First-principles data

Formula, Symmetry, Functional, Enthalpy of formation [eV per atom]
Re₂Os₅C, P6̄m2, r2SCAN meta-GGA, -0.01
CaPtZn₂Ge, I4mm, r2SCAN meta-GGA, -0.62
Na₂AsS₂Cl, Pc, rev-vdW-DF2, -1.07
TlFeOF₂, P4/mmm, r2SCAN meta-GGA, -1.93
Th₂AlGe₂, P4/mbm, DFT (PBEsol), -0.61
perovskite TlCrO₃, -, r2SCAN meta-GGA, -1.60
LaTcGe, P4/nmm, r2SCAN meta-GGA, -0.55
VCuP, Pnma, r2SCAN meta-GGA, -0.47
LiB₆C, Amm2, r2SCAN meta-GGA, -0.27
ScHfN₂, R3̄m, DFT (PBEsol), -2.06
Mn₂PtAl, I4/mmm, r2SCAN meta-GGA, -0.52
Na₂Ba₂O, Ibam, HSE06 hybrid DFT, -1.08
Cs₂S₂, Immm, r2SCAN+rVV10, -1.15
Tc₃B₄C, P6₃/mmc, r2SCAN meta-GGA, -0.31
MoSb₄, P4/mcc, r2SCAN+rVV10, 0.10
La₂Bi, I4/mmm, r2SCAN+rVV10, -0.93
K₄HfWP₄, I222, r2SCAN+rVV10, -0.59
BaMg₄, I4/mmm, r2SCAN meta-GGA, 0.03
GaTeCl, Pmn2₁, r2SCAN+D4, -0.86
In₃PO₄, P6₃, r2SCAN+rVV10, -1.67
RhCuH₂, P4̄m2, r2SCAN meta-GGA, 0.01
Be2Al2S5, C2, DFT (PBEsol), -1.05
TcPtB, R3̄m, DFT (PBEsol), -0.30
LiLaTi₂O₆, R3, r2SCAN meta-GGA, -3.31